[HSE06 on r²SCAN+rVV10 geometries] polar orthorhombic (Pca21) HfO2 with Sr on 3.12% of the cation sites and compensating vacancies on 1.56% of the O sites, (111) film at 0% biaxial strain, one quasi-random Hf31SrO63 cell, uniform polarization reversal through the tetragonal structure (remark: the tetragonal structure is distorted): theoretical band gap (at the transition state) = 5.87 eV
[LC-ωPBE] a Ga dangling bond (backed by two Sb and one O) near the interface of Al2O3 on Ga-terminated GaSb(001), 0.2 Å into the GaSb from interface 1, the upper cation-terminated (001) face of GaSb against Al2O3, total charge 0, reaction: Ga• + H2 → Ga-H + H (remark: one path at one site in one model; the released atom ends up bonded, not free; not checked against measurements): ΔE‡ (forward) = 1.71 eV
[HSE06 on r²SCAN+rVV10 geometries] AbA BaB AbA stacked MoS2/MoS2/WS2 heterostructure with WS2 on top, sites labeled bottom to top, uppercase for anions and lowercase for cations, strained to the same lattice parameter (remark: not checked against measurements): contribution of layer 2 from the bottom to the conduction band minimum = 100 %, contribution of layer 3 from the bottom to the conduction band minimum = 0.00 %
[optB88-vdW//rev-vdW-DF2] SiF3/Ru(0001) (remark: the same calculation in rev-vdW-DF2 missed its lab check): formation energy E_f with respect to gaseous HF, SiH4 and H2 = -5.11 eV
[HSE06 hybrid DFT] wurtzite Al0.75Sc0.25N alloyed with Lu at 8.33% of the cation sites, stress-free, Al32Sc12Lu4N48 SQS supercell, one configuration, monodomain (remark: not checked against measurements): elastic tensor component C11 = 303 GPa, elastic tensor component C12 = 148 GPa, elastic tensor component C13 = 130 GPa, elastic tensor component C33 = 220 GPa, elastic tensor component C44 = 102 GPa
[r2SCAN meta-GGA] polar orthorhombic (Pca21) ZrO2, (101) film at +2% biaxial strain, single domain, axis 1 the long one and 3 along the polarization as counted from fluorite (remark: not checked against measurements): elastic tensor component C11 = 276 GPa, elastic tensor component C22 = 379 GPa, elastic tensor component C33 = 371 GPa, elastic tensor component C23 = 113 GPa, elastic tensor component C13 = 73 GPa, elastic tensor component C12 = 86 GPa
[PBEsol on HSE06 geometries] 4H-SiC, nitrogen-fluorine pair (NC–FC), 4H polytype, charge +1, spin 1/2, on the hexagonal site of C and the quasi-cubic site of C, about C1 symmetry, nucleus: C with 4 Si at 1.88 to 1.91 Å, 4.87 Å from the atom with the most spin (remark: this charge is never the stable one): isotropic ¹³C hyperfine coupling constant = 24.1 MHz, ¹³C anisotropic hyperfine parameter b (A∥ = a + 2b) = 3.45 MHz, net spin within the atom's Voronoi cell = 0.034 electrons
[ωB97M-V without VV10//ωB97X-D3(BJ)] gaseous Nb(NtBu)H2, name: (tert-butylimido)dihydridoniobium (remark: not checked against measurements): static electronic polarizability (α_xx + α_yy + α_zz)/3 = 17.2 Å3